Task: estimate the r²SCAN result for PuNi4Cd in F-43m, cubic.
Answer: Drude plasma energy ħΩ_p 2.06 eV, rms electron group velocity at EF 1.66 ×10⁵ m/s, ρλ 21.5 ×10⁻¹⁶ Ω m² and current spin polarisation P -29 %